We ran r²SCAN on S grain boundary diffusion along the Σ9 (221)[1-10] symmetric tilt boundary in fcc Cu (remark: this method missed its lab check) and found that its S_Cu–V_Cu pair migration barrier along [1-10] is 0.31 eV, its S_Cu–V_Cu pair migration barrier along [11-4] is 0.63 eV, its S interstitial(cy) migration barrier along [1-10] is 0.50 eV and its S interstitial(cy) migration barrier along [11-4] is 0.99 eV.